- monoclinic HfO2 (P21/c), S on O's site next to interstitial F, charge 0, spin 1/2, on the O site with 3 Hf at a mean 2.08 Å, about C1 symmetry, nucleus: O with 4 Hf at 2.16 to 2.31 Å, 2.94 Å from the atom with the most spin: PBEsol on HSE06 geometries (remark: this charge is never the stable one; the sign means little, as η is near 1) ¹⁷O nuclear quadrupole coupling e²Qq/h 0.67 MHz